Simulation summary

r2SCAN+rVV10 run on Tl3At2Br [Immm, No. 71] finished: splitting of the top two valence bands = 0.38 eV
DFT (r2SCAN) run on W2ScTlO8 [C2/c, No. 15] finished: mean Bader atomic volume of thallium = 23.6 Å3, mean Bader atomic volume of scandium = 8.8 Å3, mean Bader atomic volume of tungsten = 9.0 Å3, mean Bader atomic volume of oxygen = 12.7 Å3
DFT (r2SCAN) run on Al3GaSr3 [C2/m, No. 12] finished: electronic DOS at the Fermi energy = 0.41 per eV per atom
r2SCAN+U run on CeCoPa2O8 [P2/m] finished: Pa 6d orbital occupancy per atom = 1.5, VBM-referenced center of mass of the occupied Pa 6d partial DOS = -3.72 eV, Pa 5f orbital occupancy per atom = 1.5, VBM-referenced center of mass of the occupied Pa 5f partial DOS = -2.11 eV, O 2p orbital occupancy per atom = 4.7, VBM-referenced center of mass of the occupied O 2p partial DOS = -2.50 eV
r2SCAN+rVV10 run on AuPtBa2N [P4/mmm, No. 123] finished: D(EF) with spin-orbit interaction = 0.43 per eV per atom
DFT (r2SCAN) run on MgLa2C [P63/mmc, No. 194] finished: volume per atom = 27.8 Å3/atom
DFT (r2SCAN) run on SnAu4La2Ge3 [P-4m2, No. 115] finished: reflectance (λ = 450 nm) = 52 %, reflectance (λ = 550 nm) = 54 %, reflectance (λ = 633 nm) = 54 %, reflectance (λ = 650 nm) = 54 %
r2SCAN+rVV10 run on C14H12F2N4S2 [P-1, No. 2] finished: electron density-of-states effective mass = 5.0 m_0, CB effective density of states at 300 K = 2.8e+20 cm^-3, energy offset of the second conduction band from the first = 0.00 eV, valence-band hole effective mass = 21 m_0, mh* (DOS) = 9.5 m_0, NV (300 K) = 7.4e+20 cm^-3
hybrid DFT (HSE06) run on Tl2H2S [C2/m, No. 12] finished: calculated smallest direct band-gap energy Eg,dir = 1.95 eV, calculated Eg^SOC = 1.48 eV, calculated smallest direct gap including spin–orbit coupling (SOC) = 1.81 eV
r2SCAN+rVV10 shifted to the HSE06 gap run on C8H18N12 [P-1, No. 2] finished: refractive index in the long-wavelength limit = 1.65, electronic dielectric constant = 2.74, index of refraction at 589 nm = 1.68, long-wavelength refractive-index anisotropy = 0.195, birefringence value (Δn) at λ = 589 nm = 0.207, constringence = 47
r2SCAN shifted to the HSE06 gap run on SnAcCaN3 [Pmmn, No. 59] finished: refractive index in the long-wavelength limit = 2.54, electronic dielectric constant = 6.43, index of refraction at 589 nm = 2.79, long-wavelength refractive-index anisotropy = 0.126, birefringence value (Δn) at λ = 589 nm = 0.524, absorption threshold for vertical transitions at α = 1 μm⁻¹ = 1.67 eV
r2SCAN+U+rVV10 run on WTlCsBr6 [P-31c, No. 163] finished: depth of the opposite-spin VBM below the overall VBM = 0.70 eV, fully spin-polarised energy range at the bottom of the conduction band = 1.11 eV
DFT (r2SCAN) run on AlAuSc [P-62c, No. 190] (remark: metallic, and in good metals electrons carry most of the heat) finished: Pugh's ductility index (B/G) = 2.55, P-wave velocity VP = 4.64 km s⁻¹, transverse acoustic velocity = 2.35 km s⁻¹, average sound velocity = 2.64 km s⁻¹, Debye temperature = 298 K, minimum lattice contribution to the thermal conductivity = 0.75 W m⁻¹ K⁻¹
hybrid DFT (HSE06) run on LaZnBiO [P4/nmm] finished: calculated Eg = 0.56 eV
DFT (r2SCAN) run on Pd2Sc6Si [P-62m, No. 189] finished: Sc 3d orbital occupancy per atom = 1.8, normalized first moment of the occupied Sc 3d projected density of states about EF = -1.53 eV, Pd 4d orbital occupancy per atom = 9.3, normalized first moment of the occupied Pd 4d projected density of states about EF = -3.57 eV, Si 3p orbital occupancy per atom = 3.5, normalized first moment of the occupied Si 3p projected density of states about EF = -2.57 eV
DFT (r2SCAN) run on Th2O8As2 [Cm, No. 8] finished: volume per atom = 15.3 Å3/atom
r2SCAN shifted to the HSE06 gap run on InCuTlF6 [Imma, No. 74] finished: refractive index in the long-wavelength limit = 1.52, electronic dielectric constant = 2.31, index of refraction at 589 nm = 1.53, long-wavelength refractive-index anisotropy = 0.039, birefringence value (Δn) at λ = 589 nm = 0.042, constringence = 53
r2SCAN shifted to the HSE06 gap run on Cs7Ca4N45 [P-1, No. 2] finished: refractive index n for 589 nm light polarised at 51° to the c axis = 1.61, refractive index at 589 nm for light polarized at 32° to a = 1.76, 589 nm refractive index along an indicatrix axis inclined at 26° to b = 2.07
r2SCAN+U run on MnTbO4 [I41/amd, No. 141] finished: closest Mn–O contact distance = 1.69 Å, closest Tb–O contact distance = 2.32 Å
DFT (r2SCAN) run on Co7Fe [Immm, No. 71] finished: iron 3d density of states at the Fermi energy per eV per iron atom = 0.38, cobalt 3d density of states at the Fermi energy per eV per cobalt atom = 0.77
DFT (r2SCAN) run on ordered Hf0.5Zr0.5Zn [P4/mmm, No. 123] finished: single-crystal elastic constant C11 = 212 GPa, single-crystal elastic constant C12 = 46.8 GPa, single-crystal elastic constant C13 = 101 GPa, single-crystal elastic constant C33 = 157 GPa, single-crystal elastic constant C44 = 82.8 GPa, single-crystal elastic constant C66 = 27.8 GPa
DFT (r2SCAN) run on NiMgBaH4 [P213, No. 198] finished: electron effective mass = 1.10 m_0
DFT (r2SCAN) run on Pt4RhV5 [P4/mmm, No. 123] finished: Drude plasma frequency = 4.15 eV, Fermi-surface rms average of vF = 3.84 ×10⁵ m/s, ρ0 × λ = 11.8 ×10⁻¹⁶ Ω m², lowest plasma frequency ωp = 3.83 eV, ωp,max = 4.30 eV, ρ × λ (best axis) = 10.7 ×10⁻¹⁶ Ω m²
DFT (r2SCAN) run on Ga3Au4AgSr2 [P-4m2, No. 115] finished: small-sphere absorption in water over the 400–700 nm range = 27 μm²/μm³, small-sphere absorption in water over the 700–1350 nm range = 4.7 μm²/μm³